First-principles data

The band of the wag of PH2 bonded to Si (one mode per cell) at the reacting site after the step PH3(g) → PH2* + H* (at the two atoms of one dimer (bare Si and bare C)) on clean Si(001)-2×1 (2.4 nm² cell) was studied in r2SCAN+rVV10 (remark: the product may have lower forms), where its harmonic vibrational frequency equals 634 1/cm.
Within r2SCAN+rVV10, the band of the O-H stretch of hydrogen-bonded OH bonded to Si (the higher in wavenumber of 2 such; one mode per cell) at the reacting site before the step O-H* + O-SiH3* → (O)2SiH2* + H2 (earlier: SiH3(NiPr2) binds at O-H and loses NiPr2 as HNiPr2) on amorphous SiO2 with 4.1 OH per nm² (1.5 nm² cell) (remark: such values missed their lab check in r2SCAN+rVV10; one small patch, and a learned potential made the glass) is found to have a harmonic vibrational frequency of 3684 1/cm and a harmonic freq. (deuterated, H → D) of 2682 1/cm.